Computed values

Ga2InY6P3 (C2/m, No. 12) / DFT (PBEsol) / density of states N(E) averaged over approximately E_F ± 0.4 eV: 0.485 states/eV per atom / Voigt–Reuss–Hill shear modulus: 37.44 GPa / isotropic Young's modulus in the Voigt–Reuss–Hill (VRH) scheme: 95.04 GPa / maximum phonon frequency at Γ (simulation cell): 320.7 1/cm / excess enthalpy over a mechanical mixture of R-3m Y2InP and R-3m Y2GaP: 9.956 meV per atom / Hill-averaged Poisson ratio: 0.269